Calculated properties

formula & case & functional & remark & result \\
\hline
α-cristobalite SiO2(101) with 4.9 single silanols per nm² & band of the bend of OH bonded to Si (the highest in wavenumber of 3 such; one mode per cell) at the reacting site after the step O-H* + SiMe2(NMe2)2 → O-SiMe(NMe2)2* + CH4, 1.6 nm² cell & rev-vdW-DF2 & such values missed their lab check in r2SCAN+rVV10; the product may have lower forms & harmonic wavenumber 1219 cm-1 \\
Si(100)-(2×1) with 0.5 ML NH$_2$ and 0.5 ML H (one of each on every dimer, NH$_2$ all on one side of the row) & band of the Si-H stretch of SiH bonded to three Si (3 modes per cell) at the reacting site before the step N-H* + HfCl4 → N-HfCl3* + HCl, 1.2 nm² cell & r2SCAN+rVV10 & - & harmonic wavenumber (intensity-weighted mean) 2127 cm-1; anharmonic wavenumber (Morse estimate) 2045 cm-1; harmonic wavenumber with D in place of H 1530 cm-1 \\